Computed values

K$_{3}$AsSe$_{4}$ (Pnma, no. 62) was studied in r²SCAN+rVV10, where its average atomic basin volume of potassium from Bader analysis equals 22.6 Å³, its average atomic basin volume of arsenic from Bader analysis equals 17.7 Å³ and its average atomic basin volume of selenium from Bader analysis equals 40.8 Å³.

Within DFT-r2SCAN, the platinum zinc germanide Pt$_{12}$Zn$_{3}$Ge (P4/mmm, no. 123) is found to have a V/N of 14.9 Å³ per atom.